low-density a-SiO2, reaction Si-O + HF → Si-F + H-O of one molecule with one Si-O bond, at the bond with the lowest-energy activated complex found; PBE0-D3(BJ) on r²SCAN+rVV10 geometries (remark: barely checked against measurements; the glass is a bond-switching model; probably about 0.2 eV too low, to judge by coupled cluster on molecules; the attacked bond doesn't fully break); activation barrier (from the molecule's lowest state beside the bond): 0.81 eV
hydrogen-covered silicon (001)-2×1 surface with its in-plane lattice parameter changed by +1.5%, reaction H* + H* → H2(g) (recombinative desorption) at the two atoms of one dimer (Si-H and Si-H), 2.44 nm² supercell; RPBE//r²SCAN+rVV10 (remark: r2SCAN+rVV10 missed its lab check on barriers); activation barrier: 2.53 eV; reverse barrier (from the adsorbed products): 0.66 eV
hydroxylated monoclinic HfO2(001), with 7.6 bridging OH per nm², reaction O-H* + Ti(OiPr)4 → O-Ti(OiPr)3* + iPrOH (first ligand exchange), 1.06 nm² cell; RPBE//r²SCAN+rVV10 (remark: r2SCAN+rVV10 missed its lab check on barriers; a lower path may exist; crowded by its periodic images); activation barrier (from the adsorbed state): 0.96 eV; transition-state energy (relative to the separated reactants): 1.79 eV; reverse barrier (from the adsorbed products): 0.69 eV
otherwise H-covered Si(001)-2×1, reaction PH3(g) → PH2* + H* (dissociative adsorption) at the two atoms of one dimer (bare Ge and bare Ge), 2.36 nm² cell; r²SCAN+rVV10 (remark: this method missed its lab check on barriers); activation barrier (from the adsorbed state): 0.74 eV; transition-state energy (relative to the separated reactants): -0.24 eV; reverse barrier: 1.61 eV